At the DFT-PBEsol level, Ba4HfSn3O12 (space group R-3m) shows a cell volume per atom of 15 Å^3/atom. According to DFT-PBEsol, Y4N3 (space group I4/mmm) has a cell volume per atom of 17 Å^3/atom. According to AM05, CsMgTlTe2 (space group C2/m) has a cell volume per atom of 40 Å^3/atom. According to MACE-MPA-0 (machine-learned potential), tetragonal Ni6SiS2 (space group I4mm) has a cell volume per atom of 12 Å^3/atom.